Simulation summary

GaN, fluorine–iron complex (Fᵢ–Fe_Ga), net spin 3 μB at charge +1 and 4 μB at charge 0, in a metastable form at charge 0; DD-r2SCAN (remark: the same atoms are lower as another defect; may be a broken-symmetry spin state; the pair isn't bound at some charges; from an extrapolated curve; such values missed their lab check); reorganization energy in charge state +1, from the optimized geometry of charge state 0 0.63 eV; Huang–Rhys factor in charge state +1, starting from the geometry of charge state 0 18
ZnTe, antimony dopant on a zinc site (Sb_Zn), net spin 1 μB at charge +2 and 0 μB at charge +1; DD-r2SCAN (remark: such values missed their lab check); reorganization energy in charge state +2, from the optimized geometry of charge state +1 0.17 eV; Huang–Rhys factor in charge state +2, starting from the geometry of charge state +1 11; ħΩ (charge +2, +2/+1 configuration coordinate) 14 meV; reorganization energy in charge state +1, from the optimized geometry of charge state +2 0.20 eV; Huang–Rhys factor in charge state +1, starting from the geometry of charge state +2 12; ħΩ (charge +1, +2/+1 configuration coordinate) 15 meV
alpha-Al2O3 in R-3c, interstitial N, net spin 1 μB at charge 0 and 0 μB at charge -1, in a metastable form at charge -1; r2SCAN meta-GGA (remark: such values missed their lab check); reorganization energy in charge state 0, from the optimized geometry of charge state -1 1.52 eV; Huang–Rhys factor in charge state 0, starting from the geometry of charge state -1 22; ħΩ (charge 0, 0/-1 configuration coordinate) 61 meV; reorganization energy in charge state -1, from the optimized geometry of charge state 0 1.56 eV; Huang–Rhys factor in charge state -1, starting from the geometry of charge state 0 23; ħΩ (charge -1, 0/-1 configuration coordinate) 61 meV
4H-SiC in P6₃mc, vacancy–aluminum complex (V_C–Al_Si), on the hexagonal site of C and the quasi-cubic site of Si, net spin 0 μB at charge +1 and 1 μB at charge 0, in a metastable form at charge +1; DD-r2SCAN (remark: such values missed their lab check); reorganization energy in charge state +1, from the optimized geometry of charge state 0 0.49 eV; Huang–Rhys factor in charge state +1, starting from the geometry of charge state 0 9.9; ħΩ (charge +1, +1/0 configuration coordinate) 44 meV; reorganization energy in charge state 0, from the optimized geometry of charge state +1 0.44 eV; Huang–Rhys factor in charge state 0, starting from the geometry of charge state +1 9.1; ħΩ (charge 0, +1/0 configuration coordinate) 42 meV
AlN, rhenium dopant on an aluminum site (Re_Al), net spin 0 μB at charge 0 and 1 μB at charge -1, in a metastable form at charge -1; r2SCAN meta-GGA (remark: such values missed their lab check); reorganization energy in charge state 0, from the optimized geometry of charge state -1 0.75 eV; Huang–Rhys factor in charge state 0, starting from the geometry of charge state -1 13; ħΩ (charge 0, 0/-1 configuration coordinate) 47 meV; reorganization energy in charge state -1, from the optimized geometry of charge state 0 0.67 eV; Huang–Rhys factor in charge state -1, starting from the geometry of charge state 0 13; ħΩ (charge -1, 0/-1 configuration coordinate) 42 meV
fluorite CaF₂, calcium vacancy (V_Ca), net spin 1 μB at charge -1 and 0 μB at charge -2; r2SCAN meta-GGA (remark: from an extrapolated curve; such values missed their lab check); reorganization energy in charge state -1, from the optimized geometry of charge state -2 0.86 eV; Huang–Rhys factor in charge state -1, starting from the geometry of charge state -2 18
HfZrO₄ in Pc, vacancy–vacancy complex (V_Zr–V_O), on the O site with 1 Hf + 2 Zr neighbours at a mean 2.11 Å, net spin 0 μB at charge -2 and 1 μB at charge -3; HISS (remark: such values missed their lab check); reorganization energy in charge state -2, from the optimized geometry of charge state -3 1.30 eV; Huang–Rhys factor in charge state -2, starting from the geometry of charge state -3 38; ħΩ (charge -2, -2/-3 configuration coordinate) 29 meV; reorganization energy in charge state -3, from the optimized geometry of charge state -2 1.17 eV; Huang–Rhys factor in charge state -3, starting from the geometry of charge state -2 34; ħΩ (charge -3, -2/-3 configuration coordinate) 29 meV
monoclinic HfO₂ in P2₁/c, tungsten–silicon complex (W_Hf–Si_Hf), net spin 1 μB at charge +3 and 0 μB at charge +2; HISS (remark: the same atoms are lower as another defect; such values missed their lab check); reorganization energy in charge state +3, from the optimized geometry of charge state +2 1.33 eV; Huang–Rhys factor in charge state +3, starting from the geometry of charge state +2 42; ħΩ (charge +3, +3/+2 configuration coordinate) 28 meV; reorganization energy in charge state +2, from the optimized geometry of charge state +3 1.54 eV; Huang–Rhys factor in charge state +2, starting from the geometry of charge state +3 45; ħΩ (charge +2, +3/+2 configuration coordinate) 30 meV
β-Si₃N₄, carbon–boron complex (C_Si–B_Si), net spin 0 μB at charge -1 and 1 μB at charge -2; r2SCAN meta-GGA (remark: the pair isn't bound at some charges; such values missed their lab check); reorganization energy in charge state -1, from the optimized geometry of charge state -2 1.08 eV; Huang–Rhys factor in charge state -1, starting from the geometry of charge state -2 17; ħΩ (charge -1, -1/-2 configuration coordinate) 58 meV; ħΩ (charge -2, -1/-2 configuration coordinate) 43 meV; PL FWHM (0 K, hole capture, initial charge -2) 0.45 eV
diamond cubic Si in Fd-3m, C on Si's site next to Sb on Si's site, net spin 1 μB at charge 0 and 0 μB at charge -1; r2SCAN meta-GGA (remark: one charge would lose its carrier to a band; such values missed their lab check); reorganization energy in charge state 0, from the optimized geometry of charge state -1 0.16 eV; Huang–Rhys factor in charge state 0, starting from the geometry of charge state -1 6.8; ħΩ (charge 0, 0/-1 configuration coordinate) 23 meV; ħΩ (charge -1, 0/-1 configuration coordinate) 24 meV; PL FWHM (0 K, hole capture, initial charge -1) 0.15 eV
ZnSe, zinc vacancy (V_Zn), net spin 0 μB at charge 0 and 1 μB at charge -1, in a metastable form at charge -1; HISS (remark: such values missed their lab check); reorganization energy in charge state -1, from the optimized geometry of charge state 0 2.11 eV
diamond-cubic Ge in Fd-3m, vacancy of Ge next to interstitial O, net spin 1 μB at charge -1 and 0 μB at charge -2; HISS (remark: such values missed their lab check); reorganization energy in charge state -1, from the optimized geometry of charge state -2 0.15 eV; Huang–Rhys factor in charge state -1, starting from the geometry of charge state -2 11; ħΩ (charge -1, -1/-2 configuration coordinate) 14 meV; reorganization energy in charge state -2, from the optimized geometry of charge state -1 0.14 eV; Huang–Rhys factor in charge state -2, starting from the geometry of charge state -1 11; ħΩ (charge -2, -1/-2 configuration coordinate) 13 meV
rhombohedral LaAlO₃ in R3̄c, lanthanum vacancy (V_La), net spin 2 μB at charge -1 and 1 μB at charge -2; HISS (remark: from an extrapolated curve; such values missed their lab check); reorganization energy in charge state -1, from the optimized geometry of charge state -2 1.36 eV; Huang–Rhys factor in charge state -1, starting from the geometry of charge state -2 47
zinc blende GeSi, niobium dopant on a silicon site (Nb_Si); r2SCAN with HSE06 band edges (remark: unreliable, as a larger cell changes the relaxation energy greatly); relaxation energy for electron capture in charge state 0 0.25 eV; average phonon energy ⟨ħω⟩ for electron trapping at a defect of charge 0 25 meV
cubic Ga₇AlAs₈ in F4̄3m, rhodium dopant on an aluminum site (Rh_Al), an ordered alloy; HSE06 hybrid DFT (remark: a lower state may be missing; unreliable, as a larger cell changes the relaxation energy greatly); relaxation energy for electron capture in charge state +1 0.17 eV; average phonon energy ⟨ħω⟩ for electron trapping at a defect of charge +1 20 meV
β-Ga₂O₃ in C2/m, vacancy–carbon complex (V_O–C_O), on the O site with 4 Ga neighbours at a mean 2.01 Å and the O site with 3 Ga neighbours at a mean 1.87 Å, net spin 1 μB at charge +3 and 0 μB at charge +2; HSE06 hybrid DFT (remark: one charge is never the lowest (negative U); the pair isn't bound at some charges; such values missed their lab check); reorganization energy in charge state +3, from the optimized geometry of charge state +2 1.17 eV; Huang–Rhys factor in charge state +3, starting from the geometry of charge state +2 29; ħΩ (charge +3, +3/+2 configuration coordinate) 34 meV; reorganization energy in charge state +2, from the optimized geometry of charge state +3 1.27 eV; Huang–Rhys factor in charge state +2, starting from the geometry of charge state +3 30; ħΩ (charge +2, +3/+2 configuration coordinate) 38 meV
monoclinic InGaZnO₄ in P2/m, oxygen–hafnium complex (Oᵢ–Hf_In), with its cations ordered, on the In site with 6 O neighbours at a mean 2.19 Å, net spin 1 μB at charge +2 and 0 μB at charge +1; DD-r2SCAN (remark: such values missed their lab check); reorganization energy in charge state +2, from the optimized geometry of charge state +1 1.34 eV; Huang–Rhys factor in charge state +2, starting from the geometry of charge state +1 42; ħΩ (charge +2, +2/+1 configuration coordinate) 28 meV; reorganization energy in charge state +1, from the optimized geometry of charge state +2 1.61 eV; Huang–Rhys factor in charge state +1, starting from the geometry of charge state +2 47; ħΩ (charge +1, +2/+1 configuration coordinate) 31 meV
zinc blende BN, cobalt dopant on a boron site (Co_B), net spin 1 μB at charge +1 and 2 μB at charge 0; r2SCAN meta-GGA (remark: such values missed their lab check); reorganization energy in charge state +1, from the optimized geometry of charge state 0 0.44 eV; Huang–Rhys factor in charge state +1, starting from the geometry of charge state 0 5.7; ħΩ (charge +1, +1/0 configuration coordinate) 60 meV; reorganization energy in charge state 0, from the optimized geometry of charge state +1 0.45 eV; Huang–Rhys factor in charge state 0, starting from the geometry of charge state +1 5.6; ħΩ (charge 0, +1/0 configuration coordinate) 65 meV
CuAu-I ordered InGaAs₂, arsenic-on-gallium antisite (As_Ga), net spin 1 μB at charge +1 and 0 μB at charge 0; HSE06 hybrid DFT (remark: such values missed their lab check); reorganization energy in charge state +1, from the optimized geometry of charge state 0 0.13 eV; Huang–Rhys factor in charge state +1, starting from the geometry of charge state 0 8.4; ħΩ (charge +1, +1/0 configuration coordinate) 14 meV; reorganization energy in charge state 0, from the optimized geometry of charge state +1 0.12 eV; Huang–Rhys factor in charge state 0, starting from the geometry of charge state +1 8.2; ħΩ (charge 0, +1/0 configuration coordinate) 14 meV
GaAs, molybdenum dopant on a gallium site (Mo_Ga), net spin 1 μB at charge 0 and 0 μB at charge -1; HSE06 hybrid DFT (remark: the spin is unsure; such values missed their lab check); reorganization energy in charge state 0, from the optimized geometry of charge state -1 0.07 eV; Huang–Rhys factor in charge state 0, starting from the geometry of charge state -1 3.1; ħΩ (charge 0, 0/-1 configuration coordinate) 20 meV; reorganization energy in charge state -1, from the optimized geometry of charge state 0 0.07 eV; Huang–Rhys factor in charge state -1, starting from the geometry of charge state 0 3.1; ħΩ (charge -1, 0/-1 configuration coordinate) 20 meV
argutite (GeO₂), ruthenium dopant on a germanium site (Ru_Ge), net spin 3 μB at charge +1 and 2 μB at charge 0; DD-r2SCAN (remark: such values missed their lab check); reorganization energy in charge state +1, from the optimized geometry of charge state 0 0.74 eV; Huang–Rhys factor in charge state +1, starting from the geometry of charge state 0 11; ħΩ (charge +1, +1/0 configuration coordinate) 59 meV; reorganization energy in charge state 0, from the optimized geometry of charge state +1 0.76 eV; Huang–Rhys factor in charge state 0, starting from the geometry of charge state +1 11; ħΩ (charge 0, +1/0 configuration coordinate) 60 meV
cubic diamond (C), substitutional scandium impurity (Sc_C), net spin 0 μB at charge +1 and 1 μB at charge 0; r2SCAN meta-GGA (remark: the spin is unsure; may be a broken-symmetry spin state; such values missed their lab check); reorganization energy in charge state +1, from the optimized geometry of charge state 0 0.13 eV; Huang–Rhys factor in charge state +1, starting from the geometry of charge state 0 4.3; ħΩ (charge +1, +1/0 configuration coordinate) 31 meV; reorganization energy in charge state 0, from the optimized geometry of charge state +1 0.14 eV; Huang–Rhys factor in charge state 0, starting from the geometry of charge state +1 4.7; ħΩ (charge 0, +1/0 configuration coordinate) 30 meV
tetragonal SrTiO₃ in I4/mcm, platinum dopant on a titanium site (Pt_Ti), net spin 0 μB at charge 0 and 1 μB at charge -1; HISS (remark: depends on the cell's size; may include a distortion of the host itself; from an extrapolated curve; such values missed their lab check); reorganization energy in charge state -1, from the optimized geometry of charge state 0 1.49 eV; Huang–Rhys factor in charge state -1, starting from the geometry of charge state 0 42
quartz (SiO₂) in P3₂21, lithium–carbon complex (Liᵢ–C_O), net spin 1 μB at charge +2 and 2 μB at charge +1, in a metastable form at charge +1; HISS (remark: one charge is never the lowest (negative U); the pair isn't bound at some charges; such values missed their lab check); reorganization energy in charge state +2, from the optimized geometry of charge state +1 2.14 eV